Calculated properties

the gas-phase dissociative ionization e⁻ + HfCpBr2 → HfCpBr + Br⁺ + 2 e⁻ was studied in B2GP-PLYP-D3(BJ)//ωB97X-D3(BJ) (remark: not checked against measurements; a ground state's spin is unsure), where its minimum energy thermochemically required for the reaction at 0 K equals 16.35 eV.

an excess Ga atom in non-crystalline Si3N4 (mean over cells' lowest sites) was studied in HSE06 on r2SCAN geometries (remark: not checked against measurements; a learned potential made the glass; the guest binds to a flaw of the glass in some cells), where its E(+1/+3) - E_VBM equals 1.37 eV.